Simulation summary

r²SCAN ΔSCF on r²SCAN+rVV10 geometries predicts that a surface O atom (bonded to Hf, and to W of the adsorbate; 0.2 Å above the adsorbate-free surface's top heavy atom) beside reacted WCl6 (split into Cl5W (on Hf and O) and Cl (on Hf)) on hydroxylated m-HfO2(-111) slab with 2.3 singly coordinated and 2.3 bridge-bonded OH groups per nm² of surface (0.76 nm⁻² coverage) (remark: its lab check passed, but had no case like this; other products may be lower) has an O 1s core-level shift excluding final-state screening, relative to the same line of the substrate of 1.82 eV. r²SCAN ΔSCF on r²SCAN+rVV10 geometries predicts that an O atom (bonded to C) of intact adsorbed CO2 on amorphous Al2O3 with 7.2 F per nm² (coverage 0.90 per nm²) (remark: not checked against measurements; one small patch, and a learned potential made the glass; the surface is metastable, as it has a lower form) has an initial-state contribution to the O 1s core-level shift relative to O bonded to C in gas-phase CO2 of 2.00 eV. PBEsol ΔSCF on HSE06 geometries gives an O atom (bonded to 2 Si at 1.62 to 1.64 Å with an angle of 167°; 5.4 Å from the defect's centre; 0.5 Å into the amorphous Si4O5N2 from the interface) at an N vacancy (charge 0; spin moment 1 μB; 1.6 Å into the amorphous Si4O5N2 from the interface) in a stack of Si4O5N2 film on the Si(001) substrate (remark: atoms' shifts narrowly missed their lab check; one small model of the interface; the carrier is trapped on other atoms nearby) an initial-state (IS) core-level shift ΔEIS of O 1s, with the mean binding energy inside the defect-free amorphous Si4O5N2 taken as zero of -0.06 eV and an O 1s binding energy shift arising from final-state effects, relative to the average line inside the amorphous Si4O5N2 in the absence of the defect of -0.87 eV.